First-principles data

formula	space group	theory	computed band-gap energy [eV]
TaMg$_{2}$LuO$_{6}$	R3	DFT (r2SCAN)	4.99
ThCo$_{2}$SrO$_{6}$	P1	r2SCANh	1.69